Calculated properties

tin (Pa-3) by BEEF-vdW => DOS within ~0.2 eV of EF 0.445 states/eV per atom
In₄PdCe (110) (Cmcm), film thickness 4.4 Å by GGA-PBEsol => γ_surf 1.01 J/m^2
Ti2IrPtCu2Al2 (P-4m2) by r²SCAN => DOS within ~0.4 eV of EF 0.503 states/eV per atom
Co₈RhTa₃ (P2/m), tantalum-site zirconium (next to 10 Co and 2 Rh), sublattice concentration 1/6 by r²SCAN => substitution energy E_sub 0.26 eV
Zn₂Pd₃Pt₂ (100) (C2/m), film thickness 13.1 Å by mBEEF => workfunction 4.82 eV
manganese mononitride (110) (I4/m), film thickness 5.3 Å by PBEsol+DMFT => largest lasting magnetic moment of any d shell in the paramagnetic regime 1.023 Bohr magnetons, max. instantaneous d moment 2.240 Bohr magnetons, quasiparticle mass enhancement 2.060
Hf2SnSSe5 (P3m1), Al substituting for Sn, 1 in 4 by GGA-PBEsol (remark: doubtful: it includes the strain energy of another functional's geometry) => substitution energy E_sub -0.80 eV
FeB₂O₄ (C2/c) by r²SCAN0 (remark: not the ground state) => calculated max. energy gap near EF 4.369 eV, calculated gap between the highest occupied and lowest unoccupied levels 4.369 eV, maximum spin magnetic moment on a single atom 3.665 Bohr magnetons
W₃Nb₄ (010) (Cm), film thickness 4.8 Å by r²SCAN => DOS within ~0.2 eV of EF 0.936 states/eV per atom
NiPtSb₄ (110) (P2/m), film thickness 6.3 Å by HSE => calculated band gap 0.32 eV
zircon-type LuVO4 (I41/amd), Fe substituting for V, 1 in 6 by GGA-PBEsol => total spin moment ms of the cell 3 Bohr magnetons, maximum spin magnetic moment on a single atom 2.001 Bohr magnetons
SnPb₅S₆ (C2/m), neutral lead vacancy (site 3 of 3), 36-atom supercell, elemental reference states by r²SCAN (remark: doubtful) => energy of formation 1.76 eV